First-principles data

[PBEsol+DMFT at 600 K with no U on the anions and a fixed double counting, paramagnetic] Ni3La4Ca2N6 in No. 71, double counting: fixed, bands: pbesol, kelvin: 600: paramagnet's gap by DMFT = 0.0 eV, mass enhancement by DMFT = 1.61, electronic heat capacity coefficient γ by DMFT, per formula unit = 28.2 mJ/(mol K²), paramagnet's largest lasting local moment along one axis by DMFT = 0.33 μB, largest instantaneous local moment along one axis by DMFT = 1.09 μB
[r2SCAN+DMFT at 600 K with a fixed double counting, paramagnetic] Nb5Ge3 in No. 140: paramagnet's gap by DMFT = 0.0 eV, mass enhancement by DMFT = 1.09, electronic heat capacity coefficient γ by DMFT, per formula unit = 9.0 mJ/(mol K²), largest instantaneous local moment along one axis by DMFT = 1.71 μB, paramagnet's largest lasting local moment along one axis by DMFT = 0.09 μB [measured: band gap = 0 eV (a metal, no gap)]